Simulation summary

Crystal  Symmetry  Case  Method  ΔE_sub [eV]
Ge2 Nb1  No. 153  Mg incorporated on the Ge sublattice (MgGe), 1 in 18  MACE-MPA-0 (machine-learned potential)  0.49